First-principles data

Task: estimate the rev-vdW-DF2 result for the band of the O-H stretch of hydrogen-bonded OH bonded to two Hf (the higher in wavenumber of 2 such; one mode per cell) at the reacting site after the step O-H* + O-HfCl3* → (O)2HfCl2* + HCl (earlier: HfCl4 binds at O-H and loses Cl as HCl) on amorphous HfO2 surface model (OH coverage = 6.7 nm⁻²) (computational cell 1.2 nm² in area) (remark: not checked against measurements; one small patch, and a learned potential made the glass; the product may have lower forms).
Answer: infrared intensity (per cell, field normal to the surface) 29 km/mol

Task: estimate the r²SCAN result for an In atom (with a share of the trapped electrons; neighbours O at 2.07, 2.12, 2.21 and 2.25 Å; nearest metal Zn at 2.87 Å; 2.32 Å from the defect) at an O vacancy holding one H (charge -1; as H on metal; the missing O was bonded to 3 In and 1 Zn; nearest metals In at 2.2 Å, In at 2.2 Å, Zn at 2.3 Å, In at 2.3 Å and In at 3.1 Å) in amorphous In-Zn mixed oxide with a molar In-to-Zn ratio of 1:2 (remark: such values missed their lab check, which had only other elements; a learned potential made the glass; it may ionize in a larger cell; metals trap two of the electrons, and in HSE06 such forms are almost never as stable as charge +1).
Answer: quadrupole coupling C_Q of ¹¹⁵In -204 MHz and field-gradient asymmetry η 0.69

Q: What does r2SCAN+rVV10 give for a shorted capacitor of wurtzite Al0.67Sc0.33N (0001) between Ti-ended TiN(111) electrodes (8 cation planes thick, ordered alloy with zigzag chains of the rarer cation, rock-salt TiN strained to fit the film, abrupt single-domain model, with Ta in place of the metal of the electrode's first plane at its top interface, polarized toward the top interface, at the interface that the polarization points away from) (remark: not checked against measurements; the electrode is strained by up to 5.6%)?
A: The areal density of contacts from the film's N to the electrode's Ti is 25.3 per nm², the shortest length of contacts from the film's N to the electrode's Ti is 2.22 Å, the mean length of contacts from the film's N to the electrode's Ti is 2.29 Å, the areal density of contacts from the film's Al to the electrode's Ti is 14.5 per nm², the shortest length of contacts from the film's Al to the electrode's Ti is 2.62 Å and the mean length of contacts from the film's Al to the electrode's Ti is 2.86 Å.

Q: What does transition-state theory on HSE06-D3(BJ)//r2SCAN+rVV10 give for the reaction NH3 → NH2* + H* (dissociative adsorption) on unpassivated InP(110) surface (slab model with a 1.47 nm² lateral cell) (remark: r2SCAN+rVV10 missed its lab check on barriers)?
A: The log10 of the rate of crossing the barrier in s⁻¹ (from the gas at 1 Torr, per free site, 300 °C) is -5.6, the log10 of the rate of crossing the barrier in s⁻¹ (from the gas at 1 Torr, per free site, 400 °C) is -4.4, the log10 of the rate constant of crossing the barrier in s⁻¹ (from the adsorbed state, 100 °C) is -15.0, the log10 of the rate constant of crossing the barrier in s⁻¹ (from the adsorbed state, 200 °C) is -9.2, the log10 of the rate constant of crossing the barrier in s⁻¹ (from the adsorbed state, 300 °C) is -5.5 and the log10 of the rate constant of crossing the barrier in s⁻¹ (from the adsorbed state, 400 °C) is -2.8.

Task: estimate the ωB97M-V//ωB97X-D3(BJ) result for the gas-phase reaction ZrCl3F + HF → ZrCl2F2 + HCl (remark: this method missed its lab check on activation energies).
Answer: activation enthalpy at 298 K (from separated reactants, singlet path) -6.5 kJ/mol

Q: What does r2SCAN+rVV10//rev-vdW-DF2 give for HCHO(ads) on CO-precovered Ir(111) with a CO areal density of 7.8 × 10^14 cm⁻² (slab area 1.03 × 10⁻¹⁴ cm² per cell) (remark: the same calculation in rev-vdW-DF2 missed its lab check on clean surfaces; the layer rearranges into a higher form than its reference, and a lower one may exist; an adsorbed state may be short-lived)?
A: The change in adsorption energy from the clean surface (positive if weaker) is 0.37 eV.

Q: What does LAK ΔSCF on r2SCAN geometries give for a metal with a share of the trapped electrons at an O vacancy holding one H (charge -1; with two electrons trapped on metals) in amorphous In-Ga-Zn oxide (In:Ga:Zn = 1:3:6) (remark: not checked against measurements; a learned potential made the glass; some sites may ionize in a larger cell; some sites aren't minima in HSE06; some sites include a lasting rearrangement of the glass; most sites are probably less stable than at charge +1)?
A: The scatter (1σ) of the core-level Ga 2p binding-energy shift (over 23 sites where that is Ga) is 0.24 eV.

Task: estimate the rev-vdW-DF2 result for the surface reaction of adsorbed AlH(CH3)2Cl with adsorbed Cu, giving adsorbed Al(CH3)2Cl and CuH, on the mixed Al/Cu-terminated (001) face of η2-CuAl with axes ordered b < c < a (remark: the saddle is only one stage's, and another may be higher; DFT didn't follow the whole path).
Answer: Al-H distance in the transition state (breaking bond) 1.94 Å, H-Cu distance in the transition state (forming bond) 1.68 Å, magnitude of the transition state's imaginary frequency (rigid slab) 362 cm-1, net Bader charge on the adsorbate in the transition state -1.18 e and zero-point correction to the forward barrier -0.06 eV

Q: What does r²SCAN give for a Zn atom (with a share of the trapped electrons; neighbours O at 2.05, 2.06 and 2.14 Å; nearest metal Zn at 2.42 Å; 3.67 Å from the defect) at interstitial H (charge -1; as a hydroxyl; nearest metals Zn at 2.3 Å, Zn at 2.3 Å, Zn at 2.4 Å, Zn at 2.6 Å and Zn at 2.9 Å) in amorphous Ga-Zn mixed oxide with a molar Ga-to-Zn ratio of 1:5 (remark: a learned potential made the glass; it may ionize in a larger cell; metals trap two of the electrons, and in HSE06 such forms are almost never as stable as charge +1; includes a lasting rearrangement of the glass)?
A: The gain of s electrons in the atom's sphere (relative to the same atom without the defect) is 0.09.

Q: What does r2SCAN+rVV10 give for N-covered Al(100) at a coverage of 9.4 N atoms/nm², starting from the clean surface (periodic surface cell, 1.27 nm² in area) (remark: a rebuilt layer, which a real surface needn't reach)?
A: The mean Bader charge (added N bonded to 3 Al) is -2.45 e and the mean N-Al bond length (added N bonded to 3 Al) is 1.818 Å.

Q: What does transition-state theory with Eckart tunneling on PW6B95-D3(BJ)//ωB97X-D3(BJ) give for the gas-phase protolysis Ga(CH3)2(OH) + H2O → Ga(CH3)(OH)2 + CH4 (remark: the same calculation in ωB97M-V missed its lab check on rates)?
A: The log10 of the rate constant in cm³ molecule⁻¹ s⁻¹ (100 °C, high-pressure limit) is -21.5, the log10 of the rate constant in cm³ molecule⁻¹ s⁻¹ (200 °C, high-pressure limit) is -19.9, the log10 of the rate constant in cm³ molecule⁻¹ s⁻¹ (300 °C, high-pressure limit) is -18.8 and the log10 of the rate constant in cm³ molecule⁻¹ s⁻¹ (400 °C, high-pressure limit) is -18.0.

Q: What does HSE06 give for a La atom occupying a Hf lattice site paired with a La atom occupying a Zr lattice site in HZO (HfZrO4) [No. 7] (polar orthorhombic phase, Hf and Zr in alternate (001) planes, charge -1, spin 1/2, about C1 symmetry, nucleus: O with 2 Hf at 2.07 to 2.11 Å and 1 Zr at 2.16 Å, 2.68 Å from the atom with the most spin) (remark: this charge is never the stable one; the defect's images may have set the spin's place)?
A: The net p spin on the atom (in its PAW sphere) is 0.031 electrons.

Task: estimate the r2SCAN-D4//ωB97X-D3(BJ) result for the gas-phase dissociative ionization e⁻ + Co(EtCp)F → Co(EtCp) + F⁺ + 2 e⁻ (remark: not checked against measurements).
Answer: thermochemical threshold energy at 0 K 23.01 eV

Q: What does r2SCAN+rVV10//rev-vdW-DF2 give for CH3CHCHC(CH3)O* → CH3CCHC(CH3)O* + H* on the Al-terminated NiAl(100) surface (remark: the same calculation in rev-vdW-DF2 missed its lab check)?
A: The activation barrier from the adsorbed reactant is 1.33 eV and the energy of the transition state relative to the gas-phase reactant is -2.32 eV.

Q: What does RPBE on rescaled r2SCAN geometries give for a pair of substitutional Ni and Cl atoms on the Cu sublattice of copper (Cu) [No. 225] (cell with 108 lattice sites, actual separation 2.24 Å, nominal site separation 2.53 Å, 4 mutual host neighbours) (remark: the same calculation in r2SCAN missed its lab check on indium's pairs in Cu and Ag)?
A: The binding energy (positive if they attract) is -0.009 eV.

Q: What does DD-r2SCAN give for Si on Ge's site next to interstitial H in diamond-cubic Ge [Fd-3m] (in its lowest form at each charge)?
A: The lowest principal value of the elastic dipole (positive if it expands the crystal) (charge -1, Fermi level at the valence band top) is -0.7 eV, the middle principal value of the elastic dipole (positive if it expands the crystal) (charge -1, Fermi level at the valence band top) is 0.8 eV and the highest principal value of the elastic dipole (positive if it expands the crystal) (charge -1, Fermi level at the valence band top) is 0.8 eV.